DFT results

Calculations on yttrium at the lanthanum position next to a native oxygen interstitial in hexagonal La₂O₃ with PBE0 yield an association energy (Y_La⁰ + Oᵢ⁰ -> (Y_La-Oᵢ)⁰, isolated defects minus complex) of 0.24 eV and an association energy (Y_La⁰ + Oᵢ⁻² -> (Y_La-Oᵢ)⁻², isolated defects minus complex) of 0.20 eV.
Calculations on germanium at the zirconium position next to fluorine at an interstitial site in monoclinic ZrO₂ (space group P2₁/c) with r2SCAN (remark: Ge_Zr–F_i can rearrange into a lower defect; the host may rearrange around F_i(0); F_i can rearrange into a lower defect) yield an association energy (Ge_Zr⁰ + Fᵢ⁰ -> (Ge_Zr-Fᵢ)⁰, isolated defects minus complex) of 0.54 eV.
With HSE06, we obtain for arsenic at the nitrogen position next to cadmium at the gallium position in wurtzite GaN (remark: As_N–Cd_Ga can rearrange into a lower defect) an association energy (As_N⁺¹ + Cd_Ga⁰ -> (As_N-Cd_Ga)⁺¹, isolated defects minus complex) of 0.95 eV, an association energy (As_N⁰ + Cd_Ga⁰ -> (As_N-Cd_Ga)⁰, isolated defects minus complex) of 0.85 eV and an association energy (As_N⁰ + Cd_Ga⁻¹ -> (As_N-Cd_Ga)⁻¹, isolated defects minus complex) of -0.19 eV.
Calculations on fluorine at the oxygen position next to antimony at the germanium position in argutite (GeO₂) with HSE06 yield an association energy (F_O⁺¹ + Sb_Ge⁺¹ -> (F_O-Sb_Ge)⁺², isolated defects minus complex) of -0.77 eV and an association energy (F_O⁺¹ + Sb_Ge⁺¹ + 2 e⁻ -> (F_O-Sb_Ge)⁰, isolated defects minus complex) of 0.07 eV.
With HSE06, we obtain for carbon at the arsenic position next to zinc at the gallium position in CuAu-I ordered InGaAs₂ (space group P4̄m2) (long-range-ordered alloy) an association energy (C_As⁻¹ + Zn_Ga⁻¹ -> (C_As-Zn_Ga)⁻², isolated defects minus complex) of -0.40 eV.
Calculations on silicon at the hafnium position next to a native oxygen interstitial in ferroelectric orthorhombic HfO₂ with HSE06 (remark: some electrons of Si_Hf–O_i(-4) may be the host's own) yield an association energy (Si_Hf⁻² + Oᵢ⁻² -> (Si_Hf-Oᵢ)⁻⁴, isolated defects minus complex) of 0.29 eV.
With r2SCAN, we obtain for carbon at the silicon position next to copper at an interstitial site in quartz (SiO₂) (space group P3₂21) (remark: the host may rearrange around C_Si–Cu_i(-1); C_Si–Cu_i can rearrange into a lower defect; the host may rearrange around Cu_i(-1)) an association energy (C_Si⁰ + Cuᵢ⁻¹ -> (C_Si-Cuᵢ)⁻¹, isolated defects minus complex) of 2.08 eV.
Calculations on fluorine at the carbon position next to antisite silicon on the carbon sublattice in 4H-SiC (space group P6₃mc) with r2SCAN yield an association energy (F_C⁺³ + Si_C⁰ -> (F_C-Si_C)⁺³, isolated defects minus complex) of 0.25 eV, an association energy (F_C⁺¹ + Si_C⁰ -> (F_C-Si_C)⁺¹, isolated defects minus complex) of 1.39 eV, an association energy (F_C⁰ + Si_C⁰ -> (F_C-Si_C)⁰, isolated defects minus complex) of 1.46 eV and an association energy (F_C⁻¹ + Si_C⁰ -> (F_C-Si_C)⁻¹, isolated defects minus complex) of 1.38 eV.
With PBE0, we obtain for Si on Y's site next to Si on Y's site in cubic Y2O3 (space group Ia-3) (remark: the host may rearrange around Si_Y–Si_Y(-2)) an association energy (Si_Y⁻¹ + Si_Y⁻¹ -> (Si_Y-Si_Y)⁻², isolated defects minus complex) of 0.67 eV.
Calculations on substitutional silicon next to substitutional tin in C (space group Fd3̄m) with HSE06 (remark: Si_C–Sn_C(-2) may not be converged) yield an association energy (Fermi energy at the conduction band edge, isolated defects minus complex) of -1.96 eV.
Calculations on P on In's site next to Se on P's site in zinc-blende InP (space group F-43m) with HSE06 yield an association energy (P_In⁺¹ + Se_P⁺¹ -> (P_In-Se_P)⁺², isolated defects minus complex) of -0.08 eV and an association energy (P_In⁰ + Se_P⁺¹ -> (P_In-Se_P)⁺¹, isolated defects minus complex) of 0.82 eV.
With HSE06, we obtain for a vacancy of Ge next to interstitial O in diamond-cubic Ge (space group Fd-3m) an association energy (Fermi energy at the valence band edge, isolated defects minus complex) of 1.52 eV, an association energy (Fermi energy at mid-gap, isolated defects minus complex) of 1.34 eV, an association energy (Fermi energy at the conduction band edge, isolated defects minus complex) of 0.93 eV and an association energy (neutral pair from neutral constituents, isolated defects minus complex) of 1.52 eV.